DFT results

When HfBr(0001) surface (space group R-3m) is calculated with r²SCAN+D4, the surface formation energy is 0.10 J/m^2.
We ran r2SCAN on Ti$_3$Zr$_4$(30-31) surface (space group P6$_3$/m) and found that its surface formation energy is 1.94 J/m^2.
When Ag$_2$SiS$_3$(100) surface (space group P2$_1$/c) is calculated with r2SCAN (remark: perhaps lowered by a distortion), the surface formation energy is 0.30 J/m^2.
We ran r2SCAN on SnSc$_2$C MAX phase(10-10) surface and found that its surface formation energy is 1.17 J/m^2.
When Zr$_2$ScSb(101) surface (space group P4$_2$/mmc) is calculated with PBEsol, the surface formation energy is 1.38 J/m^2.
When SnNiLiO$_4$(001) surface (space group Imma) is calculated with r2SCAN, the surface formation energy is 1.04 J/m^2.
We ran r2SCAN on NiMoP(10-10) surface (space group P-62m) (non-spin-polarized) and found that its surface formation energy is 2.21 J/m^2.
We ran r²SCAN+rVV10 on As$_4$Te$_4$(010) surface (space group P2$_1$/c) and found that its surface formation energy is 0.22 J/m^2.